Simulation summary

At the HSE06 level, an O vacancy near the interface of SiO₂ on Si₀.₅Ge₀.₅(001) strained to Si (in a-SiO₂, 0.4 Å from interface 1, site bonded to 2 Si, E_F at the Si₀.₅Ge₀.₅ VBM, referenced to molecular O₂) (remark: one site in one model; not checked against measurements) shows a formation energy (charge +2) of 7.94 eV, a formation energy (charge +1) of 7.83 eV and a formation energy (charge 0) of 4.82 eV.